Calculated properties

Formula & System & Functional & Remark & Absolute vacuum-level difference between the two surfaces [eV] \\
\hline
a free-standing (001) film of 6 cation layers cut from tetragonal (P42/nmc) Hf0.5Zr0.5O2 & indexed on a 3.6 × 3.6 × 5.2 Å cell, Hf and Zr in alternate planes, with 2 HF taken up on each face per 26 Å² cell & PBEsol on r2SCAN+rVV10 geometries & not checked against measurements; it may have no barrier to the lower form; sensitive to the arrangement of H; only metastable & 0.00 \\